Calculated properties

## NbTiC [P3m1, no. 156]
PET-MAD-S 1.6 (machine-learned potential) results
remark: without LO-TO splitting
highest phonon wavenumber at q = 0 (without LO–TO splitting): 603 1/cm